Simulation summary

formula  case  theory  remark  thermodynamic threshold energy at 0 K [eV]
Cl⁻ formation from gaseous C$_{2}$HCl$_{3}$ by electron-induced ion-pair dissociation, leaving a rearranged CCl$_{2}$CH⁺ fragment  parent molecule: trichloroethylene  B2GP-PLYP-D3(BJ)//ωB97X-D3(BJ)  not checked against measurements  8.87